At the HSE06 on r2SCAN geometries level, an O atom (neighbours Ga at 1.86 Å (which has 4 O), Ga at 1.87 Å (3 O), Ga at 1.94 Å (4 O); 3.0 Å from the defect) at an O vacancy with two H 3.0 Å away (charge +1; as H2; the missing O was bonded to 1 Ga and 2 Zn; the metals nearest to the vacant site are Ga at 1.8 Å, Zn at 2.6 Å, Zn at 2.8 Å, In at 3.1 Å and Ga at 3.7 Å) in amorphous InGaZnO4 of low density (4.75 g/cm³) (remark: not checked against measurements; a learned potential made the glass; the structure isn't a minimum in HSE06; this form is never the stable one in HSE06) shows an isotropic ¹⁷O hyperfine coupling of -44.7 MHz, a principal ¹⁷O hyperfine value (smallest in size) of -33.3 MHz, a principal ¹⁷O hyperfine value (middle in size) of -33.7 MHz and a principal ¹⁷O hyperfine value (largest in size) of -67.3 MHz.